DFT results

[rev-vdW-DF2//r2SCAN+rVV10] rearranged, initially bare monoclinic HfO2(001) surface at an adsorbed HBr coverage of 5.7 nm⁻², 1.05 nm² slab cell (remark: a rebuilt layer, which a real surface needn't reach): vacuum potential energy step change from the unmodified surface, relative to the deep-slab potential = 0.00 eV
[HSE06 ΔSCF on r2SCAN+rVV10 geometries] Al2O3(0001) (α phase, clean surface), O atom (bonded to C, and to Al of the surface; one of 2 alike) of intact adsorbed CoCp(CO)2, adsorbate coverage of 0.73 per nm² (remark: its lab check passed, but had no case like this; less sure, as electrons probably drifted into a level that the hole pulls down): binding energy Eb of the oxygen 1s level with respect to the vacuum level of the surface without adsorbates (calibrated to one measured line) = 539.86 eV, EB(O 1s) − EB(substrate O 1s) = 4.62 eV
[HSE06 (partly with r2SCAN force constants) + T-matrix and Boltzmann transport] ZnO, nickel-on-zinc substitution (Ni_Zn), 1 × 10^20 defects per cm^3, each with charge +1 and 3 unpaired electrons, no phonon scattering by free carriers (remark: the same calculation in r2SCAN missed its lab check on dopants that give free carriers; leaves out scattering by the defect's spin or reorientation; the longest shear waves are probably too slow): average defect scattering rate of 0.5 THz phonons from mass contrast alone = 0.00011 ns⁻¹, average defect scattering rate of 1 THz phonons from mass contrast alone = 0.0017 ns⁻¹
[rev-vdW-DF2//r2SCAN+rVV10] (100)-oriented δ-ZnCl2 surface, reaction Zn(NMe3)* + NMe3(g) → Zn(NMe3)2* at a top Zn atom (originally bonded to 4 Cl), 1.82 nm² slab cell (remark: not checked against measurements; a state may be metastable; includes a rearrangement of the surface): ΔE_uptake of the ligand = -0.20 eV
[scalar-relativistic MP2] Ne + Ne system (two neutral atoms in free space), lowest-energy electronic solution found, vs. two non-interacting atoms (remark: the same calculation in r2SCAN missed its lab check on noble gases' repulsion below 80 eV): interaction energy ΔE_int at 1.4 Å = 5.999 eV, interaction energy ΔE_int at 1.5 Å = 3.776 eV, interaction energy ΔE_int at 1.6 Å = 2.376 eV, interaction energy ΔE_int at 1.8 Å = 0.936 eV, interaction energy ΔE_int at 2 Å = 0.363 eV, interaction energy ΔE_int at 2.2 Å = 0.137 eV
[ωB97X-D3(BJ)] gaseous ZrF4(thf)⁻, doublet, anion of: tetrafluoro(tetrahydrofuran)zirconium (remark: the ion is at best metastable): length of the shortest bond between central Zr and ligand F = 1.984 Å, max. central atom-ligand distance d(Zr-F) = 2.037 Å, Zr–O distance = 2.553 Å, narrowest F–Zr–F angle = 93 °, widest angle at zirconium between two Zr–F bonds = 156 °, F-Zr-O bond angle (min.) = 74 °
[DD-PBE0 on HSE06 geometries] HfZrO4 (Pc, no. 7), nitrogen-on-oxygen substitution (N_O), polar o-phase, (001) planes stacked Hf/Zr/Hf/Zr, q = +2, spin state S = 1/2, O site with a first shell of 2 Hf + 1 Zr at d_avg = 2.11 Å, local symmetry ~C1: N↑ − N↓ summed over all Hf atoms = 0.01 electrons, N↑ − N↓ summed over all N atoms = 0.75 electrons, N↑ − N↓ summed over all O atoms = 0.24 electrons, N↑ − N↓ summed over all Zr atoms = 0.00 electrons
[PBEsol on r2SCAN+rVV10 geometries] ferroelectric o-phase (Pca21) Hf0.5Zr0.5O2 (001) layer between two grounded Ti-terminated TiN (111) contacts, 8 cation planes thick, ordered alloy, rock-salt TiN strained to fit the film, abrupt single-domain model, polarization counted from cubic fluorite, with 1/2 N added for each outermost cation at its top interface, at the bottom electrode (remark: the same calculation in r2SCAN+rVV10 missed its lab check; a band edge is near the Fermi level in r2SCAN+rVV10, so carriers may spill into the film; includes any change in the interface's bonding): electron barrier change ΔΦn upon polarization switching (away from the electrode minus toward it) = 0.28 eV
[HSE06-D3(BJ)//r2SCAN+rVV10] Si(001)-(2×1):H surface, apart from the reacting sites, reaction SiHCl3(g) → SiHCl2* + Cl* (dissociative adsorption; SiHCl2 goes to the P atom and Cl to the Si atom) at the two atoms of one dimer (bare Si and bare P), in-plane supercell area 2.36 nm² (remark: not checked against measurements; its electronic state is in doubt): reaction energy relative to the separated reactants = -1.00 eV
[LAK on r2SCAN geometries] heavily Nb-doped In2O3 (Ia-3) with 3.12% substitution on the In sublattice (9.5×10²⁰ cm⁻³), ordered array of neutral impurities, 6 nearest-neighbor O, pure host's r2SCAN lattice, local symmetry 2, spin-orbit coupling neglected (remark: not checked against measurements; another form is close in energy, and other methods may prefer it): EF relative to the CB edge (undoped host, equal number of excess electrons, jellium countercharge) = 1.660 eV
[ωB97M-V//ωB97X-D3(BJ)] gaseous MoHF5, name: pentafluorohydridomolybdenum: change in cation energy upon geometry optimization from the neutral structure (cation rearranges) = -5.12 eV, E(anion//anion) − E(anion//neutral) = -0.66 eV
[ωB97X-D3(BJ)] gaseous SnMe3(acac), name: (acetylacetonato)trimethyltin: length of the shortest bond between central Sn and ligand C = 2.123 Å, max. central atom-ligand distance d(Sn-C) = 2.145 Å, length of the shortest bond between central Sn and ligand O = 2.079 Å, max. central atom-ligand distance d(Sn-O) = 2.425 Å, narrowest C–Sn–C angle = 107 °, widest angle at tin between two Sn–C bonds = 124 °
[r2SCAN+rVV10] a Ga dangling bond (backed by two As and one O) near the interface of Al2O3 on cation-terminated In0.5Ga0.5As(001), 0.5 Å into the In0.5Ga0.5As from interface 2, the lower cation-terminated (001) face of In0.5Ga0.5As against Al2O3, total charge 0, reaction: Ga-H + H2O → Ga-OH + H2 (remark: one path at one site in one model; an end point may not be fully relaxed; more than one step, with one saddle converged; not checked against measurements): forward barrier height = 0.79 eV
[scalar-relativistic r2SCAN] free pair of neutral calcium and arsenic atoms, most stable electronic state found: ε_HOMO(R = 0.5 Å) = -3.60 eV, ε_HOMO(R = 0.6 Å) = -3.23 eV, ε_HOMO(R = 0.7 Å) = -3.28 eV, ε_HOMO(R = 0.8 Å) = -3.48 eV, ε_HOMO(R = 0.9 Å) = -3.54 eV, ε_HOMO(R = 1 Å) = -2.48 eV
[PBEsol on rescaled r2SCAN geometries] TiSi (Pnma, no. 62), B at a vacancy trap on the Ti sublattice, B next to 3 Si and 6 Ti, host Si displaced off the lattice sites, including the vacancy's formation, B taken from B2H6 with release of H2, removed Ti referred to the pure element (remark: not checked against measurements): E_sol (no ZPE) = 3.41 eV, E_sol incl. r2SCAN ZPE = 3.07 eV
[r2SCAN+rVV10] non-crystalline SrTiO3, reaction Sr-O + H2O → Sr-OH + H-O of one molecule with one Sr-O bond, one 2.76 Å bond, chosen for its low-lying saddle point, between the attacked Sr (bonded to 7 O) and the leaving O (bonded to 2 Ti and 2 Sr, at 93°, 95° and 135° to the bond) (remark: a learned potential made the glass; other bonds change too): zero-point shift in the energy of the molecular precursor state at the bond (free gas and empty glass as reference) = 0.10 eV